DFT results

RPBE//rev-vdW-DF2 run on reaction C2H2* → 2 CH* on Si-terminated ZrSi2(021) (axes c < a < b) (remark: not checked against measurements) finished: ΔE_r (each adsorbed species calculated separately) = -0.53 eV